Cs2AlP3O10 (P21/c); r2SCAN; principal EFG component V$_{zz}$ at the Al site: 0.39 ×10²¹ V/m²; aluminum electric field gradient (EFG) asymmetry parameter: 0.78; modulus of the aluminum nuclear quadrupole coupling e²Qq/h: 1.37 MHz; highest NQR transition frequency for Al: 0.377 MHz
monoclinic nickel tungstate (P2$_1$/c); r2SCAN+U; principal EFG component V$_{zz}$ at the Ni site: -2.92 ×10²¹ V/m²; nickel electric field gradient (EFG) asymmetry parameter: 0.74; modulus of the nickel nuclear quadrupole coupling e²Qq/h: 11.5 MHz; highest NQR transition frequency for Ni: 6.23 MHz; principal EFG component V$_{zz}$ at the W site: -48.5 ×10²¹ V/m²; tungsten electric field gradient (EFG) asymmetry parameter: 0.27
orthorhombic CsRbCdH$_4$ (Cmcm); r2SCAN; principal EFG component V$_{zz}$ at the Cs site: -5.50 ×10²¹ V/m²; cesium electric field gradient (EFG) asymmetry parameter: 0.53; modulus of the cesium nuclear quadrupole coupling e²Qq/h: 0.456 MHz; highest NQR transition frequency for Cs: 0.095 MHz; principal EFG component V$_{zz}$ at the Rb site: -1.36 ×10²¹ V/m²; rubidium electric field gradient (EFG) asymmetry parameter: 0.87
ZrTaGa (Ima2); r2SCAN; principal EFG component V$_{zz}$ at the Zr site: 3.80 ×10²¹ V/m²; zirconium electric field gradient (EFG) asymmetry parameter: 0.86; modulus of the zirconium nuclear quadrupole coupling e²Qq/h: 16.2 MHz; highest NQR transition frequency for Zr: 4.38 MHz; principal EFG component V$_{zz}$ at the Ta site: 11.8 ×10²¹ V/m²; tantalum electric field gradient (EFG) asymmetry parameter: 0.77
monoclinic Sr$_6$SbAs$_2$I$_3$ (C2/m); r2SCAN+rVV10; principal EFG component V$_{zz}$ at the Sb site: 5.14 ×10²¹ V/m²; antimony electric field gradient (EFG) asymmetry parameter: 0.01; modulus of the antimony nuclear quadrupole coupling e²Qq/h: 67.5 MHz; highest NQR transition frequency for Sb: 20.3 MHz; principal EFG component V$_{zz}$ at the As site: 3.77 ×10²¹ V/m²; arsenic electric field gradient (EFG) asymmetry parameter: 0.01
orthorhombic YCu$_3$Ga$_2$ (Cmmm); r2SCAN; principal EFG component V$_{zz}$ at the Y site: 4.60 ×10²¹ V/m²; yttrium electric field gradient (EFG) asymmetry parameter: 0.39; principal EFG component V$_{zz}$ at the Ga site: 3.58 ×10²¹ V/m²; gallium electric field gradient (EFG) asymmetry parameter: 0.42; modulus of the gallium nuclear quadrupole coupling e²Qq/h: 14.8 MHz; highest NQR transition frequency for Ga: 7.62 MHz
C10H11N3OS (P-1); r2SCAN+rVV10; principal EFG component V$_{zz}$ at the O site: 18.0 ×10²¹ V/m²; oxygen electric field gradient (EFG) asymmetry parameter: 0.37; modulus of the oxygen nuclear quadrupole coupling e²Qq/h: 11.1 MHz; highest NQR transition frequency for O: 3.26 MHz; principal EFG component V$_{zz}$ at the S site: 20.8 ×10²¹ V/m²; sulfur electric field gradient (EFG) asymmetry parameter: 0.74
SrMg3Pd2 (P6/mmm); r2SCAN; principal EFG component V$_{zz}$ at the Sr site: 6.79 ×10²¹ V/m²; strontium electric field gradient (EFG) asymmetry parameter: 0.00; modulus of the strontium nuclear quadrupole coupling e²Qq/h: 50.1 MHz; highest NQR transition frequency for Sr: 8.35 MHz; principal EFG component V$_{zz}$ at the Mg site: 2.12 ×10²¹ V/m²; magnesium electric field gradient (EFG) asymmetry parameter: 0.01
HfZr2Ni2Pd2As4 (Pm); r2SCAN; principal EFG component V$_{zz}$ at the Hf site: -9.47 ×10²¹ V/m²; hafnium electric field gradient (EFG) asymmetry parameter: 0.69; modulus of the hafnium nuclear quadrupole coupling e²Qq/h: 772 MHz; highest NQR transition frequency for Hf: 157 MHz
rhombohedral LaMgAg$_2$ (R$\bar{3}$m); r2SCAN; principal EFG component V$_{zz}$ at the La site: -3.55 ×10²¹ V/m²; lanthanum electric field gradient (EFG) asymmetry parameter: 0.00; modulus of the lanthanum nuclear quadrupole coupling e²Qq/h: 17.7 MHz; highest NQR transition frequency for La: 3.79 MHz; principal EFG component V$_{zz}$ at the Mg site: 1.82 ×10²¹ V/m²; magnesium electric field gradient (EFG) asymmetry parameter: 0.00
rhombohedral BaNiCuZn (R3m); r2SCAN; principal EFG component V$_{zz}$ at the Ba site: -15.1 ×10²¹ V/m²; barium electric field gradient (EFG) asymmetry parameter: 0.00; modulus of the barium nuclear quadrupole coupling e²Qq/h: 86.2 MHz; highest NQR transition frequency for Ba: 43.1 MHz; principal EFG component V$_{zz}$ at the Ni site: 4.12 ×10²¹ V/m²; nickel electric field gradient (EFG) asymmetry parameter: 0.00
monoclinic AcTc$_2$O$_8$Br (C2/m); r2SCAN; principal EFG component V$_{zz}$ at the Ac site: 13.2 ×10²¹ V/m²; actinium electric field gradient (EFG) asymmetry parameter: 0.19; principal EFG component V$_{zz}$ at the Tc site: -0.51 ×10²¹ V/m²; technetium electric field gradient (EFG) asymmetry parameter: 0.04; modulus of the technetium nuclear quadrupole coupling e²Qq/h: 1.60 MHz; highest NQR transition frequency for Tc: 0.267 MHz
tetragonal AgIn$_2$Se$_4$ (P$\bar{4}$2m); r2SCAN+rVV10; principal EFG component V$_{zz}$ at the Se site: 6.27 ×10²¹ V/m²; selenium electric field gradient (EFG) asymmetry parameter: 0.95
monoclinic Pt$_8$Zn$_2$Sb (C2/m); r2SCAN; principal EFG component V$_{zz}$ at the Zn site: -2.98 ×10²¹ V/m²; zinc electric field gradient (EFG) asymmetry parameter: 0.33; modulus of the zinc nuclear quadrupole coupling e²Qq/h: 8.79 MHz; highest NQR transition frequency for Zn: 2.58 MHz; principal EFG component V$_{zz}$ at the Sb site: -13.6 ×10²¹ V/m²; antimony electric field gradient (EFG) asymmetry parameter: 0.40
tetragonal Ba$_5$Bi$_3$F (I4/mcm); r2SCAN+rVV10; principal EFG component V$_{zz}$ at the F site: 0.082 ×10²¹ V/m²; fluorine electric field gradient (EFG) asymmetry parameter: 0.00
orthorhombic NbPt$_6$Cu$_5$ (Cmmm); r2SCAN; principal EFG component V$_{zz}$ at the Nb site: -4.69 ×10²¹ V/m²; niobium electric field gradient (EFG) asymmetry parameter: 0.45; modulus of the niobium nuclear quadrupole coupling e²Qq/h: 36.3 MHz; highest NQR transition frequency for Nb: 5.94 MHz
cubic Ba$_4$MgSn$_3$O$_{12}$ (Im$\bar{3}$m); r2SCAN; principal EFG component V$_{zz}$ at the Ba site: -0.87 ×10²¹ V/m²; barium electric field gradient (EFG) asymmetry parameter: 0.00; modulus of the barium nuclear quadrupole coupling e²Qq/h: 4.94 MHz; highest NQR transition frequency for Ba: 2.47 MHz; principal EFG component V$_{zz}$ at the Mg site: 0.00 ×10²¹ V/m²; principal EFG component V$_{zz}$ at the Sn site: -8.75 ×10²¹ V/m²
tetragonal TaNi$_9$Al$_2$ (P4/mmm); r2SCAN; principal EFG component V$_{zz}$ at the Ta site: 2.47 ×10²¹ V/m²; tantalum electric field gradient (EFG) asymmetry parameter: 0.00; modulus of the tantalum nuclear quadrupole coupling e²Qq/h: 189 MHz; highest NQR transition frequency for Ta: 40.6 MHz; principal EFG component V$_{zz}$ at the Al site: 0.04 ×10²¹ V/m²; aluminum electric field gradient (EFG) asymmetry parameter: 0.00
rhombohedral Sr$_2$CuO$_2$F (R$\bar{3}$m); r2SCAN; principal EFG component V$_{zz}$ at the Sr site: 13.7 ×10²¹ V/m²; strontium electric field gradient (EFG) asymmetry parameter: 0.00; modulus of the strontium nuclear quadrupole coupling e²Qq/h: 101 MHz; highest NQR transition frequency for Sr: 16.9 MHz; principal EFG component V$_{zz}$ at the Cu site: -9.77 ×10²¹ V/m²; copper electric field gradient (EFG) asymmetry parameter: 0.00
tetragonal ZrNbIn$_2$ (P4/mmm); r2SCAN; principal EFG component V$_{zz}$ at the Zr site: 6.61 ×10²¹ V/m²; zirconium electric field gradient (EFG) asymmetry parameter: 0.00; modulus of the zirconium nuclear quadrupole coupling e²Qq/h: 28.1 MHz; highest NQR transition frequency for Zr: 8.43 MHz; principal EFG component V$_{zz}$ at the Nb site: 5.54 ×10²¹ V/m²; niobium electric field gradient (EFG) asymmetry parameter: 0.00
trigonal RbInVBr$_6$ (P$\bar{3}$1c); r2SCAN+U+rVV10; principal EFG component V$_{zz}$ at the Rb site: -2.86 ×10²¹ V/m²; rubidium electric field gradient (EFG) asymmetry parameter: 0.00; modulus of the rubidium nuclear quadrupole coupling e²Qq/h: 9.25 MHz; highest NQR transition frequency for Rb: 4.62 MHz; principal EFG component V$_{zz}$ at the In site: 0.46 ×10²¹ V/m²; indium electric field gradient (EFG) asymmetry parameter: 0.08
hexagonal Pt$_2$InSn (P$\bar{6}$m2); r2SCAN; principal EFG component V$_{zz}$ at the In site: 8.44 ×10²¹ V/m²; indium electric field gradient (EFG) asymmetry parameter: 0.00; modulus of the indium nuclear quadrupole coupling e²Qq/h: 158 MHz; highest NQR transition frequency for In: 26.3 MHz; principal EFG component V$_{zz}$ at the Sn site: 6.39 ×10²¹ V/m²; tin electric field gradient (EFG) asymmetry parameter: 0.00
CrRh6Zn (P4/mmm); r2SCAN; principal EFG component V$_{zz}$ at the Cr site: -0.42 ×10²¹ V/m²; chromium electric field gradient (EFG) asymmetry parameter: 0.00; modulus of the chromium nuclear quadrupole coupling e²Qq/h: 1.52 MHz; highest NQR transition frequency for Cr: 0.762 MHz; principal EFG component V$_{zz}$ at the Zn site: 0.73 ×10²¹ V/m²; zinc electric field gradient (EFG) asymmetry parameter: 0.00
rhombohedral NpB$_2$C (R$\bar{3}$m); r2SCAN; principal EFG component V$_{zz}$ at the B site: 1.03 ×10²¹ V/m²; boron electric field gradient (EFG) asymmetry parameter: 1; modulus of the boron nuclear quadrupole coupling e²Qq/h: 1.01 MHz; highest NQR transition frequency for B: 0.581 MHz; principal EFG component V$_{zz}$ at the C site: 2.79 ×10²¹ V/m²; carbon electric field gradient (EFG) asymmetry parameter: 0.73
orthorhombic Ba$_2$Ag$_5$GaAl$_4$ (Amm2); r2SCAN; principal EFG component V$_{zz}$ at the Ga site: 3.51 ×10²¹ V/m²; gallium electric field gradient (EFG) asymmetry parameter: 0.06; modulus of the gallium nuclear quadrupole coupling e²Qq/h: 14.5 MHz; highest NQR transition frequency for Ga: 7.26 MHz; principal EFG component V$_{zz}$ at the Al site: -1.14 ×10²¹ V/m²; aluminum electric field gradient (EFG) asymmetry parameter: 0.77
monoclinic rubidium tetrabromozincate (P2$_1$/c); r2SCAN+rVV10; principal EFG component V$_{zz}$ at the Zn site: -0.92 ×10²¹ V/m²; zinc electric field gradient (EFG) asymmetry parameter: 0.18; modulus of the zinc nuclear quadrupole coupling e²Qq/h: 2.70 MHz; highest NQR transition frequency for Zn: 0.805 MHz
tetragonal TaVCo$_2$ (P4/mmm); r2SCAN; principal EFG component V$_{zz}$ at the Ta site: 1.96 ×10²¹ V/m²; tantalum electric field gradient (EFG) asymmetry parameter: 0.00; modulus of the tantalum nuclear quadrupole coupling e²Qq/h: 150 MHz; highest NQR transition frequency for Ta: 32.1 MHz; principal EFG component V$_{zz}$ at the V site: -0.86 ×10²¹ V/m²; vanadium electric field gradient (EFG) asymmetry parameter: 0.00
monoclinic Mg$_2$TaPt$_3$Sb$_3$ (Cc); r2SCAN; principal EFG component V$_{zz}$ at the Ta site: -1.70 ×10²¹ V/m²; tantalum electric field gradient (EFG) asymmetry parameter: 0.76; modulus of the tantalum nuclear quadrupole coupling e²Qq/h: 130 MHz; highest NQR transition frequency for Ta: 26.2 MHz
orthorhombic Ba$_2$SrWN$_4$ (Pmn2$_1$); r2SCAN; principal EFG component V$_{zz}$ at the Ba site: -10.4 ×10²¹ V/m²; barium electric field gradient (EFG) asymmetry parameter: 0.47; modulus of the barium nuclear quadrupole coupling e²Qq/h: 59.4 MHz; highest NQR transition frequency for Ba: 30.7 MHz; principal EFG component V$_{zz}$ at the Sr site: 3.80 ×10²¹ V/m²; strontium electric field gradient (EFG) asymmetry parameter: 0.38
tetragonal La$_2$YInC (P4/mmm); r2SCAN; principal EFG component V$_{zz}$ at the La site: -30.1 ×10²¹ V/m²; lanthanum electric field gradient (EFG) asymmetry parameter: 0.10; modulus of the lanthanum nuclear quadrupole coupling e²Qq/h: 150 MHz; highest NQR transition frequency for La: 32.1 MHz; principal EFG component V$_{zz}$ at the Y site: -23.8 ×10²¹ V/m²; yttrium electric field gradient (EFG) asymmetry parameter: 0.00
Co2WAl (P4/mmm); r2SCAN; principal EFG component V$_{zz}$ at the Co site: 0.56 ×10²¹ V/m²; cobalt electric field gradient (EFG) asymmetry parameter: 0.00; modulus of the cobalt nuclear quadrupole coupling e²Qq/h: 5.64 MHz; highest NQR transition frequency for Co: 1.21 MHz; principal EFG component V$_{zz}$ at the W site: 9.38 ×10²¹ V/m²; tungsten electric field gradient (EFG) asymmetry parameter: 0.00
NaNb3O8 (Ibam); r2SCAN; principal EFG component V$_{zz}$ at the Na site: 0.70 ×10²¹ V/m²; sodium electric field gradient (EFG) asymmetry parameter: 0.33; modulus of the sodium nuclear quadrupole coupling e²Qq/h: 1.75 MHz; highest NQR transition frequency for Na: 0.891 MHz